Calculated properties

Formula & Space group & System & Theory & Remark & Result \\
\hline
hexagonal Al$_{3}$AuCa$_{3}$Ge$_{2}$ & P$\bar{6}$2m & - & HSE06 & - & calculated band gap 0.0 eV \\
orthorhombic CuRuWNb & Pmm2 & - & PBEsol & - & softest optical mode frequency at q = 0 (negative if unstable) 85.05 cm^-1 \\
Pt3TeSSe4 & P3m1 & - & rVV10 & without LO-TO splitting & top zone-centre optical mode 269 cm^-1 \\
TiV2N & P4/nmm & - & LDA & - & D(E) averaged from about 0.2 eV below to about 0.2 eV above E$_{F}$ 0.790 states/eV per atom \\
NaAgAl2S4 & I-4 & - & r2SCAN+rVV10 & - & conduction-band effective mass 0.27 m_0 \\
tetragonal InSc$_{2}$YN & P4/mmm & under uniaxial strain of +1.5% in the [110] direction, other dimensions fixed & r2SCAN & without LO-TO splitting & top zone-centre optical mode 469 cm^-1 \\
tetragonal ordered BeSe$_{0.25}$Te$_{0.75}$ & P$\bar{4}$m2 & - & PET-OMAD-S (machine-learned potential) & - & softest optical mode frequency at q = 0 (negative if unstable) 75.92 cm^-1; lattice thermal conductivity at 300 K, averaged over x, y and z 46.53 W m⁻¹ K⁻¹; in-plane (⊥ c) lattice thermal conductivity at 300 K 51.39 W m⁻¹ K⁻¹; lattice contribution to the c-axis thermal conductivity at 300 K 36.80 W m⁻¹ K⁻¹; κ$_{l}$,avg (300 K, no isotope scattering) 66.84 W m⁻¹ K⁻¹ \\
rhombohedral ordered InAs$_{0.75}$Sb$_{0.25}$ & R3m & -1.5% biaxial strain parallel to (0001), zero out-of-plane strain & r2SCAN+SOC & - & strain energy per atom 5.637 meV atom⁻¹; half-trace of the in-plane stress tensor (compression negative) -2.067 GPa \\
trigonal GaAl$_{3}$N$_{3}$Bi & P3m1 & - & r2SCAN+rVV10 & - & mass density 5.640 g/cm³; nearest-neighbor distance averaged over all atoms 2.028 Å; lattice parameter a 3.129 Å; unit-cell parameter c 13.95 Å; Bi-site bond length averaged over the 7 nearest neighbours 3.089 Å \\
Y2AlGaO6 & P21/c & - & HSE06 & - & mass density 5.837 g/cm³; nearest-neighbor distance averaged over all atoms 1.983 Å; lattice parameter a 5.207 Å; lattice parameter b 5.436 Å; unit-cell parameter c 9.086 Å; conventional-cell β 124.9 deg \\
Mg2Cd2STe3 & Cm & - & LDA & - & calculated band gap 1.1 eV \\
antiperovskite Mg$_{3}$NBi & - & - & r2SCAN & - & C$_{44}$ 74.56 GPa; VRH Poisson's ratio 0.195; longitudinal wave velocity of the polycrystalline aggregate 5.342 km/s; transverse wave speed c$_{T}$ in a polycrystalline solid 3.288 km/s; θ$_{D}$ from the mean sound velocity 421.0 K \\
trigonal SnHf$_{2}$SSe$_{5}$ & P3m1 & - & HSE06+D3(BJ) & - & volume 24 Å^3/atom \\
tetragonal Ni$_{2}$PdRuGe$_{2}$ & P4mm & - & PBEsol & - & D(E) averaged from about 0.2 eV below to about 0.2 eV above E$_{F}$ 0.749 states/eV per atom; polycrystalline shear modulus in the Voigt-Reuss-Hill approximation 42.99 GPa; E$_{VRH}$ 120.7 GPa; C$_{11}$ 224.3 GPa; C$_{12}$ 212.2 GPa; C$_{13}$ 174.1 GPa \\
trigonal Ag$_{2}$CaSe$_{2}$ & P$\bar{3}$m1 & - & PET-OMAD-S (machine-learned potential) & without LO-TO splitting & top zone-centre optical mode 187 cm^-1 \\
monoclinic Rb$_{2}$Te$_{5}$ & C2/m & - & WC & doubtful: it includes the strain energy of another functional's geometry & heat of formation -0.6 eV atom⁻¹ \\
Y6AlGaSe4 & C2/m & +1.5% biaxial strain in the (001) plane & PET-OMAD-S (machine-learned potential) & - & volume 24 Å^3/atom \\
cubic Ru$_{4}$ZrMg & F$\bar{4}$3m & biaxial ε$_{∥}$ = +2%, (001) plane & PBEsol & - & calculated band gap 0.0 eV \\
trigonal Ga$_{4}$B$_{2}$As$_{3}$Sb$_{3}$ & P3m1 & biaxial ε$_{∥}$ = +1%, (0001) plane & rSCAN & - & strain energy per atom 2.053 meV atom⁻¹; half-trace of the in-plane stress tensor (compression negative) 1.448 GPa \\
YIn2S3 & P-3m1 & - & r2SCAN & - & heat of formation -1.2 eV atom⁻¹ \\
hexagonal CrSe & P6$_{3}$/mmc & - & LDA & - & net magnetization 1.5 μB/atom \\
trigonal MoTaS$_{3}$Te & P3m1 & - & optB86b-vdW & doubtful & heat of formation -0.8 eV atom⁻¹ \\
NiAs-type IrSb & - & under uniaxial strain of +2.4% in the [1$\bar{1}$00] direction & MACE-MPA-0 (machine-learned potential) & - & volume 20 Å^3/atom \\
monoclinic Sr$_{5}$AsP$_{7}$ & Cm & - & HSE06 & - & calculated minimum vertical band gap 1.903 eV \\